First-principles data

wurtzite InAs (P6_3mc), under -3% of biaxial strain in the (0001) plane | PBE | calculated electronic gap between occupied and empty levels: 0.000 eV
Al2Ga3In3P8 (C2) | PBE | calculated E_gap: 1.4 eV
Ga2CS (R3m), (11-20) surface, 8.8 Å film | PBEsol | electron affinity (EA): 4.2 eV
γ-GaSe, nanosheet, 1 layer | PBEsol+D3(BJ) | electron affinity (EA): 3.6 eV; vs observed: GaSe (phase not stated): electron affinity 3.35 eV
V3Hf(100) surface (Cmmm), 9.2 Å film | PBEsol | mean NN distance: 2.432 angstrom | vertical distance between the film's topmost and bottommost nuclei: 8.104 angstrom | smallest interatomic separation: 2.279 angstrom
SiGeN2O (P2_1), arsenic replacing oxygen, 25% As | PBEsol (remark: doubtful: the cell isn't fully relaxed) | total spin magnetic moment of the cell: 1 μB | maximum atom-resolved spin moment: 0.374 μB
NaTl-type CdLi(111) surface (Fd-3m), 11.5 Å film | BLYP (remark: doubtful: it includes the strain energy of another functional's geometry) | E_surf: 0.7 J/m2
SnHfSr2O6 (I4/m) | PBEsol | lattice parameter a: 5.698 angstrom | cell length c: 8.221 angstrom
Al2Sc5N7 (C2/m), neutral scandium vacancy (site 2 of 3), 42-atom cell | vdW-DF-cx (remark: doubtful) | total spin magnetic moment of the cell: 0.434 μB | maximum atom-resolved spin moment: 0.069 μB
ordered Hf0.8Zr0.2C (C2/m) | PET-OMAD-S (machine-learned potential) | Hill-averaged shear modulus GH: 153.9 GPa | E_Hill: 375.6 GPa | Poisson's ratio (Voigt–Reuss–Hill average): 0.220 | longitudinal wave velocity of the polycrystalline aggregate: 6.069 km/s | shear sound speed (polycrystalline): 3.637 km/s | θD from elastic constants: 518.3 K
HfTiCN(110) surface (P4/mmm), 11.1 Å film | PET-OMat-S (machine-learned potential) | E_surf: 1.3 J/m2
ZnSnS2 (R3m), nanosheet, 4 layers | PBE0@PBE (remark: doubtful) | electron affinity (EA): 3.8 eV
Lu2Si2O7(110) surface (C2/m), 5.3 Å film | r2SCAN | ionization potential (IP): 6.8 eV
Al2ScGa3N6 (P31m) | PBE | formation energy: -1.0 eV atom⁻¹
AgBa2Sb(110) surface (Fm-3m), 11.6 Å film | LDA | electron affinity (EA): 3.0 eV
2H-SiC, neutral carbon vacancy, under +1.5% of biaxial strain in the (0001) plane, 36-atom cell, C-rich | revPBE+D3 (remark: doubtful: it includes the strain energy of another functional's geometry) | ΔEf: 4.9 eV